Relaxed structures from a DFT study of an O vacancy in amorphous In-Ga-Zn oxide (In:Ga:Zn = 1:2:1)

They can include metastable forms and reference structures, such as a clean host or a free molecule. Learned potentials proposed many of the starting structures, and made any amorphous part.

A periodic cell (Ga36In18O98Zn18, charge +2), relaxed in r2SCAN:
170
Lattice="12.9293 0 0 0 12.9293 0 0 0 12.9293" pbc="T T T"
O 7.347 6.453 0.044
In 5.663 5.323 0.398
Ga 4.704 12.382 0.437
In 8.738 2.285 0.486
In 9.289 5.883 0.454
Zn 12.547 7.471 0.475
Ga 7.792 11.867 0.506
Ga 2.434 10.664 0.576
O 4.569 7.327 0.667
In 5.294 9.29 0.682
O 0.862 4.101 0.842
O 0.314 0.494 0.94
O 11.524 9.111 0.979
O 3.696 4.685 1.051
O 9.332 7.891 1.326
Ga 11.737 1.463 1.388
O 5.116 0.893 1.485
O 9.99 1.021 1.532
In 2.708 6.644 1.5
O 1.084 7.839 1.572
O 4.032 10.911 1.585
O 1.199 10.763 1.903
O 9.232 4.83 2.31
O 7.607 12.269 2.304
O 7.606 2.273 2.389
O 6.108 4.842 2.409
Ga 0.642 12.446 2.441
Zn 7.867 8.111 2.527
O 6.202 8.961 2.492
Ga 10.598 8.785 2.581
Ga 0.838 3.626 2.674
O 12.304 2.475 2.845
Zn 0.648 9.156 2.851
Ga 6.071 1.114 3.033
Ga 7.651 4.065 2.98
Zn 9.076 0.91 3.193
O 9.097 9.652 3.25
O 2.456 2.928 3.253
In 4.201 4.379 3.272
O 11.966 12.772 3.255
O 11.188 7.172 3.441
Zn 3.547 11.478 3.393
O 3.243 6.198 3.47
O 2.023 12.813 3.638
O 0.45 5.09 3.658
Ga 9.874 5.904 3.699
Ga 8.126 11.104 3.658
O 11.861 9.611 3.85
O 4.913 2.49 3.863
O 8.396 6.947 4.006
O 4.593 0.03 4.073
Ga 3.201 1.439 4.119
Ga 5.599 9.249 4.194
O 3.89 9.873 4.444
Ga 11.765 1.633 4.496
O 9.288 12.23 4.549
O 1.068 8.203 4.567
O 9.947 1.88 4.683
O 6.631 10.718 4.655
In 11.251 11.424 4.691
O 6.941 1.014 4.782
O 7.71 4.06 4.806
Ga 12.134 7.874 4.93
In 1.802 6.064 4.994
Zn 12.149 4.674 5.13
O 10.277 4.955 5.185
O 6.134 7.895 5.284
In 6.073 2.997 5.548
O 4.886 4.77 5.536
O 12.58 2.889 5.603
Zn 1.33 12.675 5.587
O 12.324 0.277 5.75
Ga 7.939 7.487 5.654
In 5.852 12.312 5.689
In 2.474 9.21 5.774
O 2.389 1.373 5.9
O 12.816 6.337 5.994
In 8.714 0.871 6.066
Zn 5.009 6.596 6.1
O 1.167 10.849 6.101
O 2.076 4.352 6.239
Ga 8.86 4.392 6.245
Ga 1.245 2.767 6.449
O 3.107 7.234 6.384
O 11.037 8.138 6.403
O 8.247 8.954 6.734
O 10.951 11.233 6.749
O 8.204 6.085 6.895
O 7.591 2.654 7.048
Zn 3.748 4.281 7.114
O 4.301 12.189 7.052
O 7.472 12.436 7.079
O 4.75 2.492 7.258
Ga 11.486 12.884 7.398
In 10.138 9.535 7.611
O 10.05 1.071 7.712
In 12.256 7.109 7.845
O 2.759 9.447 7.915
Ga 4.168 0.851 7.964
O 9.572 4.197 7.99
O 5.594 7.282 7.951
Ga 6.948 8.507 8.03
In 0.827 10.575 8.128
Zn 4.343 10.607 8.185
O 0.815 2.555 8.283
Ga 3.014 7.244 8.292
Ga 6.418 2.523 8.485
O 6.247 10.146 8.496
Ga 7.648 11.413 8.54
O 0.032 12.54 8.462
O 3.748 5.497 8.62
O 12.164 9.207 8.642
Ga 8.958 6.045 8.652
O 1.193 6.833 8.715
Ga 9.638 2.539 8.827
O 5.747 0.885 9.041
O 9.308 10.747 9.042
O 2.809 0.576 9.184
Ga 1.024 0.982 9.228
Zn 5.767 5.838 9.198
O 10.718 6.521 9.16
O 8.201 7.853 9.208
Zn 12.69 3.609 9.46
O 5.79 3.833 9.614
O 7.999 2.385 9.871
O 11.128 2.558 9.86
O 7.793 5.489 10.05
O 3.294 7.932 10.09
O 4.115 10.906 10.139
Zn 4 4.342 10.272
O 1.121 10.279 10.268
O 7.449 11.725 10.374
Ga 12.441 9.351 10.504
Ga 2.824 9.653 10.589
O 12.458 4.991 10.722
In 1.332 6.143 10.656
Zn 3.583 12.712 10.749
In 6.884 0.723 10.823
Zn 5.977 10.471 10.824
O 10.23 0.054 10.918
O 0.414 1.133 10.944
Ga 9.62 11.295 10.855
Ga 7.429 3.914 10.996
O 2.255 4.202 10.95
Ga 11.179 6.503 11
Ga 11.478 1.3 11.178
O 5.097 5.875 11.19
In 7.538 7.411 11.152
O 12.663 7.68 11.271
O 10.967 10.025 11.279
O 5.863 8.669 11.55
Ga 4.056 7.321 11.729
O 9.664 7.516 11.662
O 5.038 0.496 11.761
O 8.884 3.99 12.276
O 2.409 6.535 12.319
O 6.261 3.41 12.399
O 3.129 9.382 12.407
Zn 1.599 0.945 12.526
O 7.829 0.605 12.637
Zn 12.201 4.163 12.613
O 8.886 10.612 12.569
O 2.823 12.245 12.585
O 2.985 2.209 12.743
O 11.431 2.397 12.704
Ga 10.059 9.089 12.744
Ga 2.431 3.933 12.799
Zn 4.886 2.173 12.905
O 11.355 5.907 12.897
O 6.099 11.153 12.889

A periodic cell (Ga36In18O98Zn18, charge +2), relaxed in HSE06:
170
Lattice="12.9293 0 0 0 12.9293 0 0 0 12.9293" pbc="T T T"
O 7.352 6.428 0.041
In 5.656 5.332 0.397
Ga 4.731 12.38 0.439
In 8.681 2.282 0.515
In 9.286 5.875 0.463
Zn 12.539 7.469 0.47
Ga 7.821 11.854 0.479
Ga 2.458 10.678 0.572
O 4.57 7.34 0.66
In 5.305 9.293 0.683
O 0.303 0.47 0.938
O 0.863 4.107 0.859
O 3.689 4.706 1.041
O 11.508 9.099 0.986
O 9.323 7.884 1.326
Ga 11.745 1.468 1.379
O 5.154 0.884 1.488
O 9.992 1.086 1.534
In 2.716 6.654 1.476
O 1.064 7.788 1.596
O 4.049 10.918 1.583
O 1.217 10.749 1.891
O 9.209 4.847 2.322
O 7.712 12.232 2.272
O 7.575 2.29 2.398
O 6.088 4.839 2.407
Ga 0.626 12.42 2.432
Zn 7.864 8.094 2.544
O 6.196 8.948 2.49
Ga 10.589 8.771 2.587
Ga 0.834 3.631 2.688
Zn 0.644 9.143 2.841
O 12.329 2.446 2.853
Ga 7.634 4.079 2.994
Ga 6.029 1.179 3.061
Zn 9.066 0.857 3.175
O 2.46 2.938 3.239
O 11.951 12.731 3.237
In 4.191 4.397 3.277
O 9.094 9.617 3.281
Zn 3.55 11.49 3.392
O 3.21 6.189 3.455
O 11.175 7.171 3.463
O 2.008 12.808 3.622
O 0.436 5.075 3.687
Ga 9.863 5.905 3.712
Ga 8.134 11.08 3.654
O 4.896 2.521 3.889
O 11.856 9.606 3.85
O 8.384 6.934 4.027
O 4.569 0.062 4.079
Ga 3.168 1.447 4.122
Ga 5.59 9.256 4.187
O 3.883 9.877 4.448
Ga 11.744 1.646 4.499
O 1.064 8.208 4.579
O 6.609 10.741 4.62
O 9.279 12.201 4.566
O 9.927 1.848 4.664
In 11.242 11.42 4.68
O 6.925 1.021 4.78
O 7.694 4.063 4.819
Ga 12.133 7.882 4.937
In 1.787 6.073 4.992
Zn 12.141 4.684 5.165
O 10.264 4.941 5.183
O 6.131 7.911 5.28
O 4.878 4.785 5.545
O 12.547 2.89 5.628
In 6.059 3.019 5.568
Zn 1.306 12.673 5.563
O 12.305 0.279 5.723
Ga 7.926 7.488 5.666
In 5.854 12.323 5.673
In 2.469 9.217 5.775
O 2.349 1.385 5.876
O 12.816 6.352 6.015
In 8.702 0.869 6.056
Zn 4.998 6.618 6.106
O 1.171 10.85 6.105
O 2.06 4.356 6.227
Ga 8.851 4.403 6.251
Ga 1.225 2.776 6.446
O 3.089 7.245 6.398
O 11.057 8.151 6.42
O 8.258 8.943 6.75
O 10.966 11.236 6.737
O 8.214 6.091 6.906
O 7.575 2.648 7.048
Zn 3.729 4.288 7.109
O 4.335 12.208 7.054
O 7.472 12.43 7.067
O 4.745 2.497 7.265
Ga 11.489 12.891 7.379
In 10.149 9.552 7.591
O 10.045 1.069 7.693
In 12.261 7.124 7.858
O 5.626 7.268 7.939
O 2.751 9.474 7.901
Ga 4.191 0.856 7.978
O 9.555 4.187 7.992
Ga 6.961 8.5 8.046
In 0.831 10.581 8.123
Zn 4.349 10.613 8.177
O 0.822 2.562 8.284
Ga 2.997 7.237 8.303
O 0.051 12.552 8.424
Ga 6.42 2.535 8.493
O 6.255 10.137 8.489
Ga 7.649 11.405 8.527
O 3.741 5.502 8.621
O 12.179 9.214 8.64
Ga 8.96 6.042 8.664
O 1.187 6.839 8.749
Ga 9.629 2.528 8.819
O 9.304 10.73 9.032
O 5.757 0.904 9.052
O 2.826 0.59 9.187
Ga 1.04 0.983 9.212
Zn 5.773 5.838 9.195
O 10.726 6.509 9.16
O 8.189 7.832 9.23
Zn 12.662 3.601 9.45
O 5.799 3.847 9.609
O 11.118 2.538 9.849
O 7.998 2.383 9.878
O 7.813 5.479 10.069
O 3.338 7.963 10.064
O 4.126 10.914 10.133
Zn 4.009 4.374 10.286
O 1.131 10.272 10.258
O 7.447 11.727 10.352
Ga 12.459 9.341 10.498
Ga 2.836 9.663 10.579
O 12.463 4.988 10.72
In 1.325 6.127 10.677
Zn 3.606 12.716 10.749
In 6.899 0.712 10.815
Zn 5.986 10.465 10.818
Ga 9.654 11.275 10.836
O 10.272 0.022 10.902
O 0.426 1.112 10.922
Ga 7.431 3.912 11.008
O 2.276 4.222 10.995
Ga 11.176 6.501 11
Ga 11.493 1.288 11.168
O 5.109 5.9 11.189
In 7.541 7.394 11.165
O 12.656 7.674 11.273
O 10.986 10.006 11.274
O 5.887 8.67 11.566
Ga 4.069 7.346 11.716
O 9.661 7.511 11.664
O 5.065 0.493 11.766
O 8.865 3.968 12.31
O 2.411 6.607 12.295
O 6.233 3.43 12.39
O 3.144 9.403 12.396
Zn 1.589 0.926 12.526
O 8.902 10.601 12.535
O 7.851 0.596 12.617
Zn 12.206 4.162 12.613
O 2.846 12.251 12.585
O 11.489 2.381 12.686
Ga 10.062 9.078 12.737
O 2.981 2.191 12.763
Ga 2.431 3.905 12.829
Zn 4.887 2.16 12.906
O 11.335 5.895 12.886
O 6.117 11.147 12.898

A periodic cell (Ga36In18O98Zn18, charge +2), relaxed in r2SCAN:
170
Lattice="12.9293 0 0 0 12.9293 0 0 0 12.9293" pbc="T T T"
O 9.099 10.702 0.009
O 7.461 6.288 0.111
O 6.281 11.263 0.087
Zn 12.615 7.516 0.323
Ga 4.849 12.467 0.419
In 5.675 5.37 0.478
In 9.431 5.865 0.589
O 4.506 7.385 0.621
Ga 2.509 10.865 0.583
In 5.295 9.377 0.662
O 0.939 4.075 0.788
Ga 7.922 11.886 0.815
O 11.534 9.057 0.894
O 0.672 0.665 1.078
O 3.675 4.722 1.076
Ga 12.029 1.6 1.264
O 9.308 7.87 1.303
O 5.12 0.993 1.491
O 10.334 1 1.481
In 2.754 6.657 1.532
O 1.147 7.824 1.454
O 4.113 11.031 1.58
O 1.236 10.87 1.879
O 7.51 2.307 2.457
O 6.032 4.885 2.506
O 9.192 4.886 2.461
Zn 7.844 8.111 2.536
Ga 10.569 8.791 2.495
O 6.132 8.889 2.472
Ga 0.842 3.671 2.643
O 7.929 12.366 2.608
Ga 0.821 12.542 2.559
Zn 0.659 9.172 2.669
O 12.313 2.529 2.827
Zn 9.038 1.181 2.869
Ga 7.605 4.061 2.996
Ga 6.1 1.178 3.084
O 9.035 9.658 3.053
In 4.099 4.261 3.189
O 2.399 2.879 3.266
Zn 3.653 11.489 3.423
O 11.047 7.188 3.477
O 3.219 6.157 3.553
O 11.915 9.616 3.603
O 0.328 5.029 3.737
O 12.343 12.802 3.722
O 2.16 12.791 3.788
O 4.855 2.46 3.875
Ga 9.759 5.925 3.881
Ga 8.357 11.073 3.905
O 4.717 0.022 4.067
Ga 3.244 1.399 4.137
O 8.314 7.024 4.122
Ga 5.621 9.328 4.174
O 3.854 9.821 4.344
Ga 11.763 1.558 4.386
O 1.01 8.163 4.431
O 9.954 1.501 4.556
O 6.693 10.736 4.67
O 6.979 1.098 4.84
Ga 12.062 7.974 4.831
O 7.618 4.088 4.858
In 1.558 6.126 5.023
In 11.78 11.155 4.973
Zn 4.547 6.559 5.083
Zn 12.027 4.587 5.235
O 5.896 7.827 5.196
O 9.68 11.383 5.186
O 10.154 4.878 5.327
O 4.673 4.673 5.508
O 12.545 2.697 5.603
In 5.971 3.012 5.584
Ga 7.587 7.333 5.733
In 2.395 9.213 5.657
In 5.911 12.391 5.755
O 0.881 10.728 5.857
Zn 1.156 12.689 5.85
O 2.423 1.385 5.954
O 12.503 6.481 5.994
In 8.679 1.09 6.128
O 3.028 7.207 6.225
O 11.231 8.893 6.243
O 1.876 4.435 6.297
Ga 8.672 4.384 6.404
O 12.034 12.687 6.413
Ga 1.208 2.779 6.506
O 7.947 8.855 6.737
In 9.59 10.05 6.828
O 7.701 12.315 6.829
O 4.946 1.727 7.008
O 7.958 6.037 6.996
O 4.338 11.931 7.006
O 7.487 2.777 7.145
Zn 3.532 4.874 7.085
Ga 3.504 0.585 7.478
In 12.188 7.476 7.834
O 2.619 9.46 7.768
O 1.754 12.552 7.837
O 9.848 1.303 7.874
O 5.002 8.507 8.023
Ga 11.061 12.827 7.975
O 9.504 4.312 8.125
In 0.921 10.651 8.099
Ga 3.267 7.596 8.194
Ga 6.785 8.732 8.213
Zn 4.479 10.408 8.176
O 0.954 2.475 8.294
O 9.775 11.455 8.338
Ga 6.175 2.131 8.366
O 1.243 7.01 8.479
O 3.979 5.861 8.584
O 12.245 9.455 8.642
Ga 7.847 11.944 8.622
Ga 8.82 6.093 8.725
O 6.657 10.49 8.803
O 6.668 0.518 9.065
Ga 1.147 0.823 9.145
Ga 9.755 2.747 9.051
O 10.605 6.74 9.072
O 3.186 1.091 9.32
O 7.854 7.713 9.267
O 12.319 12.888 9.298
O 5.28 3.259 9.493
Zn 5.455 5.179 9.624
Zn 0.185 3.602 9.686
O 11.375 2.643 9.883
O 7.65 5.3 10.081
O 4.202 10.901 10.122
Zn 3.462 2.889 10.185
O 3.118 8.004 10.226
O 1.163 10.467 10.338
O 8.435 2.417 10.439
In 1.377 6.297 10.383
Ga 12.456 9.546 10.48
O 8.091 11.756 10.544
O 2.007 4.161 10.606
O 12.458 5.187 10.628
Zn 3.864 12.736 10.599
Ga 2.834 9.788 10.694
Ga 11.918 1.15 10.848
Zn 6.309 10.511 10.775
O 0.842 1.262 10.943
Ga 11.171 6.628 10.901
In 7.187 0.737 11.035
In 7.346 7.257 11.23
O 12.674 7.826 11.168
O 10.89 10.091 11.234
Ga 7.78 3.964 11.342
O 5.306 6.108 11.298
Ga 9.764 11.529 11.355
O 10.443 0.281 11.481
O 9.608 7.514 11.611
O 5.243 0.566 11.725
Ga 3.976 7.283 11.72
O 6.016 8.844 11.662
O 2.413 6.214 12.229
O 3.254 2.552 12.26
O 6.31 3.587 12.373
O 9.242 4 12.474
Zn 12.278 4.292 12.482
O 3.117 9.482 12.499
O 3.011 12.394 12.545
Zn 1.912 1.135 12.561
O 11.752 2.42 12.552
Ga 2.435 4.235 12.565
In 9.598 1.949 12.686
Ga 10.024 9.016 12.717
O 7.987 0.62 12.91
Zn 5.09 2.251 12.908
O 11.427 5.993 12.86

A periodic cell (Ga36In18O98Zn18, charge +2), relaxed in HSE06:
170
Lattice="12.9293 0 0 0 12.9293 0 0 0 12.9293" pbc="T T T"
O 9.106 10.702 0.004
O 7.47 6.253 0.086
O 6.294 11.273 0.12
Zn 12.61 7.515 0.322
Ga 4.865 12.471 0.427
In 5.675 5.373 0.468
In 9.426 5.853 0.601
O 4.497 7.396 0.605
Ga 2.526 10.875 0.589
In 5.306 9.382 0.656
O 0.937 4.077 0.791
Ga 7.94 11.889 0.822
O 11.525 9.046 0.914
O 0.664 0.661 1.076
O 3.67 4.741 1.066
Ga 12.031 1.604 1.261
O 9.305 7.852 1.303
O 5.13 0.999 1.49
O 10.334 1.031 1.486
In 2.763 6.665 1.529
O 1.144 7.799 1.462
O 4.122 11.033 1.581
O 1.247 10.871 1.879
O 7.499 2.31 2.478
O 6.019 4.874 2.49
O 9.171 4.899 2.471
Zn 7.839 8.105 2.54
Ga 10.561 8.77 2.508
O 6.117 8.878 2.467
Ga 0.838 3.672 2.646
O 7.981 12.345 2.613
Ga 0.82 12.541 2.552
Zn 0.642 9.165 2.658
O 12.32 2.52 2.829
Zn 9.029 1.175 2.873
Ga 7.591 4.065 3.003
O 9.03 9.644 3.037
Ga 6.072 1.213 3.095
In 4.092 4.267 3.178
O 2.399 2.887 3.261
Zn 3.652 11.498 3.423
O 3.213 6.152 3.542
O 11.041 7.181 3.496
O 11.908 9.599 3.627
O 0.331 5.023 3.745
O 12.335 12.802 3.702
O 2.153 12.799 3.78
O 4.832 2.478 3.886
Ga 9.746 5.926 3.889
Ga 8.371 11.052 3.909
O 4.706 0.04 4.07
Ga 3.226 1.405 4.142
O 8.311 7.028 4.136
Ga 5.615 9.332 4.167
Ga 11.753 1.554 4.385
O 1.007 8.153 4.435
O 3.855 9.835 4.362
O 9.947 1.474 4.57
O 6.692 10.74 4.653
O 6.952 1.118 4.846
Ga 12.066 7.958 4.846
O 7.604 4.088 4.863
In 11.782 11.172 4.946
In 1.558 6.119 5.021
Zn 4.542 6.568 5.076
Zn 12.026 4.588 5.246
O 5.897 7.834 5.188
O 9.698 11.306 5.19
O 10.145 4.869 5.322
O 4.675 4.685 5.506
O 12.544 2.69 5.598
In 5.953 3.025 5.589
In 2.386 9.204 5.646
Ga 7.583 7.346 5.739
In 5.916 12.389 5.733
O 0.866 10.712 5.865
Zn 1.148 12.677 5.871
O 2.411 1.379 5.958
O 12.522 6.465 6.005
In 8.647 1.135 6.133
O 3.02 7.207 6.218
O 1.874 4.428 6.292
O 11.219 8.812 6.281
Ga 8.661 4.402 6.402
O 12.027 12.693 6.386
Ga 1.202 2.778 6.505
O 7.956 8.859 6.745
In 9.626 10.009 6.838
O 7.695 12.351 6.812
O 4.923 1.767 7.023
O 7.962 6.05 6.997
O 4.365 11.956 7.01
O 7.467 2.791 7.142
Zn 3.528 4.883 7.076
Ga 3.506 0.592 7.477
O 2.628 9.454 7.745
In 12.186 7.459 7.842
O 1.752 12.532 7.843
O 9.838 1.312 7.862
Ga 11.05 12.835 7.944
O 5.013 8.521 8.018
O 9.484 4.309 8.123
In 0.939 10.623 8.099
Ga 3.283 7.603 8.191
Ga 6.793 8.74 8.216
Zn 4.486 10.419 8.175
O 0.952 2.469 8.29
O 9.774 11.456 8.297
Ga 6.163 2.139 8.37
O 1.234 7.016 8.498
O 3.983 5.873 8.572
O 12.264 9.444 8.643
Ga 7.857 11.954 8.598
Ga 8.816 6.089 8.732
O 6.68 10.497 8.799
Ga 9.746 2.748 9.05
O 6.697 0.539 9.065
Ga 1.137 0.813 9.132
O 10.605 6.727 9.078
O 3.179 1.077 9.316
O 7.838 7.701 9.268
O 12.299 12.909 9.27
O 5.269 3.265 9.494
Zn 5.449 5.184 9.63
Zn 0.177 3.598 9.685
O 11.365 2.645 9.88
O 7.665 5.3 10.097
O 4.207 10.899 10.118
Zn 3.449 2.878 10.185
O 3.13 8.012 10.229
O 1.173 10.451 10.329
O 8.439 2.424 10.45
In 1.363 6.287 10.381
Ga 12.462 9.543 10.477
O 8.117 11.767 10.527
O 1.998 4.161 10.61
O 12.455 5.193 10.631
Zn 3.883 12.733 10.602
Ga 2.846 9.79 10.698
Ga 11.913 1.149 10.829
Zn 6.361 10.509 10.771
O 0.834 1.236 10.929
Ga 11.167 6.637 10.906
In 7.209 0.732 11.031
In 7.361 7.258 11.235
O 12.668 7.828 11.173
O 10.911 10.104 11.247
O 5.311 6.128 11.298
Ga 7.784 3.969 11.361
Ga 9.777 11.532 11.364
O 10.459 0.279 11.492
O 9.611 7.54 11.605
O 5.269 0.559 11.723
Ga 3.954 7.261 11.716
O 6.096 8.869 11.694
O 2.402 6.21 12.216
O 3.243 2.554 12.26
O 6.298 3.598 12.369
O 9.235 3.983 12.501
Zn 12.272 4.297 12.486
O 3.126 9.498 12.5
Zn 1.902 1.124 12.55
O 11.756 2.421 12.551
Ga 2.426 4.233 12.566
O 3.029 12.4 12.554
In 9.612 1.944 12.684
Ga 10.028 9.018 12.726
O 8.011 0.612 12.897
Zn 5.086 2.248 12.892
O 11.405 5.994 12.853
